DFT results

formula & system & method & remark & result \\
\hline
amorphous Ga2O3 & O vacancy holding one H (charge 0; as H on metal; the missing O was bonded to 3 Ga; nearest metals Ga at 1.9 Å, Ga at 2.2 Å, Ga at 2.3 Å, Ga at 3.0 Å and Ga at 3.5 Å) & r2SCAN meta-GGA & not checked against measurements; a learned potential made the glass; this form is never the stable one in HSE06 & rms width of the whole ESR spectrum from In, Ga and H hyperfine coupling 170.5 mT; standard deviation of the full EPR spectrum due to In, Ga and H hyperfine splittings excluding the largest-contributing nucleus 8.5 mT; spin PR (fraction of the ~180-atom supercell) 0.019 \\
InGaZnO₄ in a low-density amorphous state at 5.24 g/cm³ & O vacancy holding one H (charge 0; as H on metal; the missing O was bonded to 2 Ga and 1 Zn; nearest metals Zn at 1.6 Å, Ga at 1.9 Å, Ga at 2.7 Å, Zn at 2.8 Å and Zn at 3.6 Å) & HSE06 on r2SCAN geometries & not checked against measurements; a learned potential made the glass; this form is never the stable one in HSE06 & rms width of the whole ESR spectrum from In, Ga and H hyperfine coupling 106.8 mT; standard deviation of the full EPR spectrum due to In, Ga and H hyperfine splittings excluding the largest-contributing nucleus 5.0 mT; spin PR (fraction of the ~170-atom supercell) 0.027 \\